Computed values

Compound & Case & Theory & Remark & Stable defect charge at E$_F$ − E$_V$ = 0, with E$_V$ that of a-InGaZnO$_4$ [e] & Stable charge state at the CBM of amorphous InGaZnO$_4$ [e] \\
\hline
O vacancy with 2 N replacing 2 neighboring O near the a-SiO$_2$/a-InGaZnO$_4$ interface (model 2) & depth in a-InGaZnO$_4$ = 2.3 Å, relative to interface 1 & TASK & one site in one model; shallow levels aren't counted; a nearby site is lower; a lower state of another sort isn't counted; the defect moves or rebonds away from this site; includes a wider rearrangement of the stack; its depth differs with its charge & 4 & 0.00 \\